{"compound": "Ni12Ge3Sb", "space_group": "P4/mmm", "method": "r2SCAN", "mean atoms-in-molecules (AIM) basin volume for Ni [Å³]": 10.8, "mean atoms-in-molecules (AIM) basin volume for Ge [Å³]": 12.5, "mean atoms-in-molecules (AIM) basin volume for Sb [Å³]": 15.5}
{"compound": "tetragonal Ce3Ga4Cl", "space_group": "#140", "method": "r2SCAN", "saturation magnetization [T]": 0.20, "spin polarisation P(EF) [%]": 42}
{"compound": "tetragonal SrAg2Se2", "space_group": "#139", "method": "r2SCAN", "me* in the ab plane [m_e]": 0.18, "electron effective mass along the c axis [m_e]": 0.11}
{"compound": "monoclinic Co2NiPd8", "space_group": "#12", "method": "r2SCAN", "Co 3d PDOS at EF (states/eV/Co atom)": 0.75, "Ni 3d PDOS at EF (states/eV/Ni atom)": 1.33, "Pd 4d PDOS at EF (states/eV/Pd atom)": 0.49}